compound  symmetry  functional  rigidity modulus [GPa]  elastic modulus [GPa]  transverse contraction ratio  density [g cm⁻³]  bulk modulus (K) [GPa]  A^U
Sc4Sb3Se  #25  DFT-r2SCAN  44.9  112  0.24  5.23  71.9  0.37
CaPt3As  I4mm  DFT-r2SCAN  46.3  126  0.36  12.6  145  0.26